Computed values

ωB97M-V/SMD//B3LYP-D4 with no outer waters gives [La(C6H5O2)(H2O)8]²⁺(aq) (tricapped trigonal prismatic, singlet, ligand bound by 1 phenolic O, protonated at phenolic O; ligand, in any protonation state: catecholate) a q_IAO(La) of 1.70 e, a ligand IAO charge, catecholate of -0.57 e, an IAO charge per coordinated H2O (avg.) of 0.11 e and an intrinsic atomic orbital (IAO) charge of the most positive hydrogen of 0.426 e.
ωB97M-V/SMD//B3LYP-D4 with no outer waters gives [La(C6H5O7)(OH)(H2O)5]⁻ in aqueous solution (square antiprismatic, singlet, ligand bound by 2 carboxyl O, protonated at alcohol O; ligand, in any protonation state: citrate) a q_IAO(La) of 1.64 e, an intrinsic atomic orbital (IAO) charge of the citrato ligand of -2.37 e, an IAO charge per coordinated H2O (avg.) of 0.07 e, a net IAO charge on coordinated hydroxide of -0.61 e and an intrinsic atomic orbital (IAO) charge of the most positive hydrogen of 0.425 e.